Task: estimate the DFT (PBEsol) result for Ag1 Al1 Cu1 (space group P3m1) (remark: doubtful: the k-mesh, or the interpolation on it, may be too coarse).
Answer: density of states within about 0.4 eV of the Fermi level 0.298 states/eV per atom

Q: What does vdW-DF-C09 give for the (001) surface plane of ordered Zr$_{0.5}$Ti$_{0.5}$O$_2$ (space group P2/c) (10.3 Å thick layer)?
A: The electron affinity is 3.7 eV.

Q: What does r2SCAN meta-GGA give for a Mg dopant on an Al site in A15 Nb$_3$Al (doped with 12.5% magnesium)?
A: The density of states within about 0.4 eV of the Fermi level is 1.192 states/eV per atom.

Q: What does PW91 give for the (010) surface plane of ordered MoGe$_{0.5}$Si$_{1.5}$ (space group Amm2) (6.8 Å thick layer) (remark: doubtful: it includes the strain energy of another functional's geometry)?
A: The surface energy is 2.0 J/m².

Task: estimate the rev-vdW-DF2 result for Ge4SeS3 (space group Pm).
Answer: hole mass (harmonic mean over directions) 0.471 m_e and energy of mixing from GeSe and GeS in the Pnma structure 5.118 meV/atom

Task: estimate the r2SCAN+D3(BJ) result for an atomically thin sheet of Ga3 In3 Se5 Te1 (space group Cm) (1-layer-thick film) (remark: doubtful).
Answer: ionization potential 5.9 eV

Q: What does SevenNet-0 (machine-learned potential) give for Ni3Sn2Sb2 (space group C2/m)?
A: The formation energy is -0.2 eV per atom.

Q: What does DFT (PBE) give for a neutral Ti vacancy in O3-NaTiO$_2$ (space group R$\bar{3}$m) (28-atom host supercell)?
A: The mean outward shift of the defect site's first shell of neighbours is 0.192 Å and the largest shift of a host atom is 0.216 Å.

Task: estimate the DFT (PBE) result for the (100) surface of W2Mo3 (space group C2/m) (6.4 Å film) (remark: doubtful: it includes the strain energy of another functional's geometry).
Answer: surface energy 3.2 J/m²

Task: estimate the PET-OMat-S (machine-learned potential) result for ordered FeSe$_{0.5}$Te$_{0.5}$ (space group P$\bar{6}$m2) (remark: without LO-TO splitting).
Answer: highest zone-center phonon frequency 167 cm⁻¹

Task: estimate the DFT (PBEsol) result for Al1 Ga6 In1 O12 (space group P1).
Answer: mean distance from In to its 4 nearest neighbours 2.019 Å

Task: estimate the vdW-DF-cx result for fluorite-type CoSi$_2$.
Answer: density of states within about 0.2 eV of the Fermi level 0.338 states/eV per atom and mean Fermi velocity 7.542 10⁵ m/s

Q: What does r2SCAN+rVV10 give for a neutral Ga-on-P antisite defect (next to 2 Al and 2 Ga) in Al5 Ga1 P3 Sb3 (space group P1) (24-atom simulation cell, with respect to the elemental phases) (remark: doubtful: it includes the strain energy of another functional's geometry)?
A: The formation energy is 2.0 eV.

Q: What does DFT (PBE) give for Ba2Ag2PBi (space group P-6m2) (remark: doubtful)?
A: The density of states within about 0.4 eV of the Fermi level is 0.129 states/eV per atom.

Task: estimate the DFT (PBEsol) result for the (11-20) surface of NiZnSn2 (space group P-3m1) (4.2 Å film).
Answer: work function 4.5 eV

Q: What does DFT (PBE) give for a Zr dopant on a Ca site in Ca1 Ga1 N1 (space group P4/nmm) (1-in-8 replacement) (remark: doubtful)?
A: The density of states within about 0.4 eV of the Fermi level is 0.114 states/eV per atom.

Task: estimate the DFT (PBEsol) result for the (100) surface of YRu2P2 (space group I4/mmm) (8.0 Å film).
Answer: theoretical band gap 0.0 eV

Q: What does r2SCAN meta-GGA give for a Cl dopant on an O site in PdCoO$_2$ delafossite (1-in-14 replacement)?
A: The density of states within about 0.4 eV of the Fermi level is 0.285 states/eV per atom.

Task: estimate the SevenNet-0 (machine-learned potential) result for Al5 Ga1 N3 P3 (space group P1).
Answer: volume 15 Å³ per atom

Task: estimate the PET-OMat-S+D3(BJ) (machine-learned potential) result for As1 Bi1 Ga1 In1 (space group R3m).
Answer: shear modulus (Hill average) 22.50 GPa, Young's modulus (Hill average) 58.06 GPa, elastic constant C11 82.78 GPa, elastic constant C12 34.34 GPa, elastic constant C13 22.44 GPa and elastic constant C33 91.62 GPa

Q: What does rev-vdW-DF2 give for a vanadium dopant on a Ta site in Cr1 Se4 Ta1 (space group P$\bar{6}$m2) (1-in-4 replacement)?
A: The lattice constant a is 3.318 Å, the lattice constant c is 12.73 Å and the mean distance from the doped site to its 6 nearest neighbours is 2.524 Å.

Q: What does DFT (PBEsol) give for the (11$\bar{2}$0) surface plane of C1 Ge5 (space group P3m1) (5.7 Å thick layer)?
A: The surface energy is 0.6 J/m².

Q: What does DFT (PBE) give for the (010) surface plane of Nb1 O5 Ta1 (space group P2$_1$/m) (7.7 Å thick layer)?
A: The mean distance to the nearest neighbour is 1.862 Å, the distance between the film's outermost nuclei is 6.314 Å and the shortest distance between two atoms is 1.813 Å.

Q: What does DFT (PBEsol) give for neutral interstitial N in Hf1 N4 Ti2 Zr1 (space group I$\bar{4}$m2) (32-atom simulation cell, with respect to the elemental phases)?
A: The formation energy is 2.8 eV.

Task: estimate the DFT (PBEsol) result for a (001) film of AgCl (about 11 Å thick, with Au for the outermost Ag).
Answer: density of states within about 0.2 eV of the Fermi level 0.139 states/eV per atom

Q: What does DFT (PBEsol) give for GaAl4P5 (space group I-4) (remark: without LO-TO splitting)?
A: The highest zone-center phonon frequency is 436 cm⁻¹.

Task: estimate the PET-MAD-S 1.6 (machine-learned potential) result for the (11$\bar{2}$0) surface plane of Pb4 Sn1 Te5 (space group R$\bar{3}$m) (6.8 Å thick layer).
Answer: surface energy 0.5 J/m²

Q: What does SevenNet-0 (machine-learned potential) give for the (110) surface plane of L10-ordered MnGa (11.3 Å thick layer)?
A: The surface energy is 1.3 J/m².

Q: What does DFT (PBE) give for Ge1 Nb1 Ni2 (space group Pmmn)?
A: The lattice constant a is 3.980 Å, the lattice constant b is 5.140 Å, the lattice constant c is 5.325 Å, the density is 8.625 g/cm³, the mean distance to the nearest neighbour is 2.501 Å and the shortest distance between two atoms is 2.440 Å.

Task: estimate the DFT-LDA result for an atomically thin sheet of Ce1 La1 Te6 (space group Amm2) (1-layer-thick film) (remark: doubtful: it includes the strain energy of another functional's geometry).
Answer: formation energy -1.0 eV per atom

Task: estimate the DFT (PBE) result for a (11-20) film of Sr2NF (about 8 Å thick ({110} on the underlying cubic axes), with H for the outermost F).
Answer: ionization potential 2.4 eV

Task: estimate the DFT (PBEsol) result for the (100) surface plane of B19 WIr (11.1 Å thick layer).
Answer: density of states within about 0.2 eV of the Fermi level 0.707 states/eV per atom